DFT results

| Crystal | Method | Remark | Reaction energy with each species adsorbed separately [eV] |
|---|---|---|---|
| the reaction SiBrCH3* → CH3* + SiBr* on Si-terminated hexagonal MoSi2(10-11) | optB88-vdW//rev-vdW-DF2 | not checked against measurements | -0.06 |